Calculated properties

cubic NbW (Pm-3m); GGA-PBE; density ρ 13.57 g/cm3; ⟨dNN⟩ 2.802 Å; unit cell dimension a 3.235 Å; mean bond length between the Nb site and its 8 nearest neighbours 2.802 Å
AuHg3O2 (Pmma); PBE+D3(BJ); density ρ 12.22 g/cm3; ⟨dNN⟩ 2.204 Å; unit cell dimension a 6.557 Å; unit cell dimension b 6.969 Å; c lattice constant 4.940 Å; mean bond length between the Au site and its 2 nearest neighbours 2.055 Å